{"formula": "Mn5Si", "sg": "#189", "xc": "GGA-PBEsol", "minimum optical phonon frequency ω_min at the Γ point (imaginary modes negative) [cm-1]": 160.7}
{"formula": "HfS3", "sg": "P21/m", "case": "Y substituting for Hf, 1 in 8", "xc": "DFT-LDA", "remark": "doubtful: it includes the strain energy of another functional's geometry", "substitutional energy [eV]": 0.5}
{"formula": "SnSi2As4", "sg": "#111", "case": "In incorporated on the Sn sublattice (InSn), 1 in 4", "xc": "HSE06 hybrid DFT", "calculated largest eigenvalue gap in the neighborhood of the Fermi level [eV]": 0.270, "calculated highest occupied to lowest unoccupied eigenvalue gap [eV]": 0.000}
{"formula": "Ti3Ni4Si4", "sg": "#71", "xc": "r2SCAN meta-GGA", "E_f [eV atom⁻¹]": -0.8}
{"formula": "ScNiC2", "sg": "P4/nmm", "case": "(100) surface, 5.0 Å film", "xc": "MACE-MPA-0 (machine-learned potential)", "specific surface energy [J/m²]": 1.8}
{"formula": "Ba2ZnAl2", "sg": "#12", "case": "Au incorporated on the Zn sublattice (AuZn), 1 in 7", "xc": "r2SCAN meta-GGA", "N(E) within ~0.4 eV of EF [states/eV per atom]": 0.722}
{"formula": "orthorhombic MnAl6", "case": "bismuth substituting for aluminum (site 2 of 3), substituted fraction x = 1/24", "xc": "HISS", "N(E) within ~0.4 eV of EF [states/eV per atom]": 0.211}
{"formula": "SrPt2CuSi2", "case": "thin (10-10)-oriented layer, about 11 Å thick (on the ordered crystal's own axes), with Co for the outermost Pt", "xc": "r2SCAN meta-GGA", "remark": "doubtful", "E_vac − EF [eV]": 4.3}